Computed values

gaseous NBr⁻, quartet, in loosely held pieces, anion of: nitrogen monobromide by ωB97X-D3(BJ) -> interatomic distance d(N-Br) 2.952 Å